Calculated properties

With r2SCAN, we obtain for an Ir atom occupying a Pd lattice site in B2 MnPd (1 in every 16 substituted) a lattice constant a of 3.102 Å, a mean distance from the doped site to its 8 nearest neighbours of 2.657 Å and a change in volume per atom of -0.611 %.
Calculations on MnNiN₂ in I4̄2d with r2SCAN yield a lattice constant a of 4.273 Å and a lattice constant c of 8.444 Å.